nitrided SiO2 on the 4H-SiC{0001} faces, interstitial H (charge -1; 2.1 Å into the amorphous SiO2 from the interface at the Si face (0001) of 4H-SiC; nearest its centre are H at 0.0 Å, Si at 1.5 Å and H at 1.9 Å) in a stack | PBEsol on HSE06 geometries (remark: atoms' shifts narrowly missed their lab check; one small model of the interface) | O 1s ΔBE due to the defect (initial state, single atom, r = 3.6 Å from the defect centre): -0.43 eV | C 1s ΔBE due to the defect (initial state, single atom, r = 3.7 Å from the defect centre): -0.51 eV | Si 2p ΔBE due to the defect (initial state, single atom, r = 3.8 Å from the defect centre): -0.40 eV